Calculated properties

compound; space group; observed; functional; enthalpy of formation [eV per atom]
Ca3Y2Te3Se2; R3m; -; r²SCAN+rVV10; -2.0
copper antimony ditelluride; P3m1; -; r²SCAN+rVV10; -0.1
tungsten oxytetrachloride; I4; formation enthalpy -161.7 kcal/mol, or -1.169 eV/atom; r²SCAN+rVV10; -1.4
CeHfO₄; C2/c; -; DFT (r2SCAN); -3.7
TlPbZrTaO₆; R3m; -; DFT (r2SCAN); -2.6
LuPdCu3Sn; R3m; -; DFT (r2SCAN); -0.4
thallium indium disulfide; P6₃/mmc; -; DFT (r2SCAN); -0.7
Al₂WCN₂; P3m1; -; DFT-PBEsol; -0.7
Cs₃VTe₄; Pnma; -; r²SCAN+rVV10; -1.0
HfTi3O8; P-4m2; -; r²SCAN+U; -3.4
PdAu₃Be₄; Im3̄m; -; DFT (r2SCAN); -0.2
Pb₃AuSbS₅; Cm; -; rev-vdW-DF2; -0.4
2H-molybdenum diselenide; P6₃/mmc; formation enthalpy -234.4 kJ/mol, or -0.8098 eV/atom (298 K, fluorine combustion calorimetry); rev-vdW-DF2; -0.7
PrAu₃In₂; P3̄m1; -; DFT-PBEsol; -0.5
CuNOF₄; I4cm; -; r²SCAN+rVV10; -1.1
Rb₂Cu₂TiS₄; P4₂/mcm; -; hybrid DFT (HSE06); -1.2
BaMgCd₄P₄; P3̄m1; -; DFT (r2SCAN); -0.5
Sb4O4BrF3; Pc; -; r²SCAN+rVV10; -1.7
NaLa3In2Se8; Cmc21; -; DFT (r2SCAN); -1.6
CaY₃Si₈; P6/mmm; -; DFT-PBEsol; -0.6
Na₃Au₅S₄; R3̄m; -; DFT (r2SCAN); -0.6
Ge₉Si; I4̄m2; -; DFT (r2SCAN); 0.0
Ca₃Ag₄I₁₀; P1̄; -; DFT (r2SCAN); -1.1
LaNiP₂; Pnma; -; DFT (r2SCAN); -1.1
RhIrSe₃; R3c; -; r²SCAN+rVV10; -0.4
tellurium dioxide; Pnma; TeO2 (P41212): formation enthalpy -77.3 kcal/mol (298 K); DFT (r2SCAN); -1.0
LiGaNbN₃; P2₁; -; DFT (r2SCAN); -0.9
KSmO₂; R3̄m; -; r²SCAN+rVV10; -3.0
In2WO4; P-3m1; -; hybrid DFT (HSE06); -1.5
NaTh₂Si₆N₁₁; P4bm; -; DFT (r2SCAN); -1.4
ZnTi₃O₇; R3; -; r²SCANh; -3.1
Ni₃Pt₁₃; Amm2; -; DFT (r2SCAN); -0.1